Crystal, Symmetry, Case, Theory, Remark, Result
the gas-phase reaction Al(C2H5)Br2 → Al(C2H5)Br + Br, -, -, a collision-limit estimate on ωB97M(2)//PBE0-D3(BJ) with Lindemann falloff, not checked against measurements, "log10 of the upper-bound rate coefficient in s⁻¹ (300 °C, 100 Pa N2 buffer gas) -21.4"
beta-Ga2O3, C2/m, "Fe migration by the interstitial mechanism, path: the lowest for long-range travel along one line, charge +2", PBEsol, a rival form or path lies close; the supercell may bias an open shell's anisotropy; not checked against measurements, "ΔP_min, lowest principal value of the transition-state elastic dipole tensor less the orientational average of the ground-state one (P > 0 for expansion) -8.5 eV; ΔP2 (ΔP1 ≤ ΔP2 ≤ ΔP3), principal values of the saddle-point elastic dipole minus the orientation-averaged ground-state dipole, positive = expansive -7.2 eV; max. principal value of the migration dipole tensor, transition state minus orientational average of the ground state (> 0 for expansion) 3.6 eV"
"Mo(110)-(2×1)-O (θ = 1/2, 3-fold hollow sites)", -, "C atom (bonded to H and 2 O) of intact adsorbed HCOOH, adsorbate coverage of 0.89 per nm²", RPBE ΔSCF on r2SCAN+rVV10 geometries, "at best metastable, as a reacted form is lower", Fermi-referenced C 1s XPS binding energy calibrated to a single measured peak 287.24 eV
gas-phase dissociation Al(iBu)2 → Al(iBu) + iBu, -, -, ωB97M-V//ωB97X-D3(BJ), not checked against measurements, bond dissociation energy at 0 K 1.68 eV
"process e⁻ + Mo(CO)5(OH2) → Mo(CO)5⁻ + H2O (DEA, gas phase)", -, -, r2SCAN-D4//ωB97X-D3(BJ), not checked against measurements, 0 K thermochemical threshold energy -1.32 eV
"GaEt3 adsorbed on hydroxylated monoclinic ZrO2(-111), with 4.5 bridging OH per nm²", -, "molecular adsorption, coverage 0.75 nm⁻²", rev-vdW-DF2//r2SCAN+rVV10, not checked against measurements; a bond of the surface opens, Ead (negative values indicate attraction to the surface) -1.23 eV
gaseous Ir(SiH3)(CO)3, -, name: tricarbonyl(silyl)iridium, binary-encounter-Bethe (BEB) theory on Hartree-Fock orbitals with an ωB97M-V threshold, not checked against measurements; Hartree-Fock's electronic state may differ from DFT's, peak electron-impact total ionization cross section (TICS) 17.2 Å²; incident electron energy at maximum ionization cross section 81 eV
Al(C2H5)I2* on Al-terminated Al3Ti(110), -, -, detailed balance with unit sticking on rev-vdW-DF2, this method missed its lab check on binding energies, log10 k_des (s⁻¹) at 200 °C -3.4; log10 k_des (s⁻¹) at 300 °C 0.3; log10 k_des (s⁻¹) at 400 °C 2.8